First-principles data

Li2LaYTe4 in P2/m, no. 10 was studied in PET-MAD-S 1.6 (machine-learned potential), where its ΔH_f equals -1.6 eV per atom. Within LDA, Ti2AlRh in P4/mmm, no. 123 is found to have a ΔH_f of -0.6 eV per atom. Within r²SCAN, AgCuGa2 in Pmm2, no. 25 is found to have a ΔH_f of 0.1 eV per atom. CaMgPH in R-3m, no. 166 was studied in RPA@r2SCAN, where its ΔH_f equals -0.9 eV per atom. LiRuGa2 in Fm-3m, no. 225 was studied in r²SCAN, where its ΔH_f equals -0.4 eV per atom. CaPd2Sn in R-3m, no. 166 was studied in WC (remark: doubtful: it includes the strain energy of another functional's geometry), where its ΔH_f equals -0.7 eV per atom. Within LDA, Au2As in Immm, no. 71 is found to have a ΔH_f of 0.2 eV per atom. LaSi2NbO8 in I-4 was studied in vdW-DF-C09 (remark: doubtful: it includes the strain energy of another functional's geometry), where its ΔH_f equals -3.0 eV per atom. Ba2Zn3Al in Cm was studied in TM (remark: doubtful: it includes the strain energy of another functional's geometry), where its ΔH_f equals -0.1 eV per atom. Within HSE, BaCd2O3 in Immm, no. 71 is found to have a ΔH_f of -1.5 eV per atom. Within r²SCAN, SrPt3Tl2 in P6/mmm, no. 191 is found to have a ΔH_f of -0.4 eV per atom. Ta3NbCo4Ge4 in P-43m, no. 215 was studied in OFR2, where its ΔH_f equals -0.5 eV per atom.